First-principles data

1. YLa<sub>5</sub>O<sub>9</sub> in P31m, scandium substitutional on lanthanum (7-fold site), 1-in-10 replacement: HSE06 calculated widest DOS gap near the Fermi level E<sub>F</sub> 5.160 eV, calculated occupied-unoccupied gap 5.160 eV
2. Cu<sub>2</sub>PtMn(100) slab in I4/mmm, 3.7 Å thick film: r²SCAN+rVV10 workfunction 4.31 eV
3. PdHf<sub>2</sub>H<sub>2</sub> in I4/mmm, neutral palladium vacancy, supercell size: 25 atoms: r2SCAN average nearest-neighbor outward relaxation at the defect site -0.009 Å, maximum atomic displacement in the host lattice 0.149 Å
4. GaTi<sub>3</sub>(111) slab in Pm-3m, 13.7 Å thick film: LDA workfunction 4.50 eV
5. Al<sub>2</sub>U<sub>3</sub>Si<sub>3</sub> in I4cm, niobium substitutional on uranium (10-fold site), 1-in-12 replacement: MS0 (remark: doubtful: the result may owe much to the strain of another method's geometry) spin polarisation near the Fermi level 13.78 %, total spin magnetic moment of the cell 3.725 μB, largest on-site spin moment 1.726 μB
6. Pd2NiZn in Fm-3m: r2SCAN total spin magnetic moment of the cell 7.065 μB, largest on-site spin moment 0.829 μB
7. YNaP2O7 in No. 4: HSE06 calculated widest DOS gap near the Fermi level E<sub>F</sub> 7.157 eV, calculated occupied-unoccupied gap 7.157 eV
8. Nb4Sn3 in I4/mmm, (101) surface, 10.6 Å film: rev-vdW-DF2 workfunction 3.88 eV
9. CuBa<sub>2</sub>P<sub>2</sub>O<sub>8</sub>, (001)-oriented slab, ~13 Å thick, outermost O replaced by Se: PBEsol total magnetic moment per atom 0.08 μB/atom
10. AuPtNb in Cmcm: PBEsol Debye temperature Θ<sub>D</sub> from the average sound velocity 306.3 K
11. kotulskite (PdTe) in P63/mmc, (10-10) surface, 3.6 Å film: rev-vdW-DF2 γ<sub>surf</sub> 0.57 J/m2
12. Rh<sub>2</sub>V, (100)-oriented slab, ~10 Å thick, outermost Rh replaced by Ni: HSE06 calculated band gap E<sub>g</sub> 0.00 eV
13. Fe<sub>10</sub>Si, (100)-oriented slab, ~10 Å thick, outermost Fe replaced by Ni: optB88-vdW workfunction 4.25 eV
14. Bi<sub>2</sub>SnZn in I-42d, scandium substitutional on tin, 1-in-8 replacement: r2SCAN energy of substitution -0.30 eV
15. CaSr<sub>2</sub>O<sub>3</sub> in P-3m1: r2SCAN lattice constant a 3.561 Å, length of lattice vector c 8.746 Å
16. NaCl-type KBr, sodium substitutional on potassium, 1-in-16 replacement: LAK calculated widest DOS gap near the Fermi level E<sub>F</sub> 5.027 eV, calculated occupied-unoccupied gap 5.027 eV; vs lab value: undoped KBr (Fm-3m): band gap 7.6 eV
17. AlNi<sub>2</sub>Ta, (110)-oriented slab, ~13 Å thick, outermost Ni replaced by Fe: r2SCAN mean density of states in a window of roughly ±0.2 eV centred on E<sub>F</sub> 0.649 states/eV per atom, spin polarisation near the Fermi level -27.31 %, largest on-site spin moment 2.190 μB
18. Au<sub>5</sub>Pd<sub>4</sub>, (100)-oriented slab, ~8 Å thick ({110} of the parent cubic lattice), outermost Au replaced by Ag: PBEsol mean density of states in a window of roughly ±0.2 eV centred on E<sub>F</sub> 0.883 states/eV per atom
19. In<sub>3</sub>PdRh<sub>2</sub>Y<sub>3</sub>(10-10) slab in P-62m, 6.5 Å thick film: WC (remark: doubtful: it includes the strain energy of another functional's geometry) γ<sub>surf</sub> 1.49 J/m2
20. SrYNi2Ge4 in C2: optPBE-vdW mean density of states in a window of roughly ±0.4 eV centred on E<sub>F</sub> 0.435 states/eV per atom
21. ZrSn2Se6 in R-3, sheet, 2 layers: r²SCAN+D3(BJ) electron affinity 5.76 eV
22. Nb<sub>2</sub>CN in P-6m2, silicon substitutional on carbon, 1-in-8 replacement: HSE03 mean density of states in a window of roughly ±0.4 eV centred on E<sub>F</sub> 0.348 states/eV per atom
23. Pt<sub>3</sub>Ti<sub>5</sub> in Cmmm, neutral platinum vacancy (next to 4 Pt and 8 Ti), supercell size: 32 atoms, chemical potential limit: Pt-rich: PET-OMat-S (machine-learned potential) formation energy 3.05 eV
24. PbS<sub>2</sub>(001) slab in Pa-3, 10.3 Å thick film: r2SCAN calculated E<sub>g</sub> (direct) 1.275 eV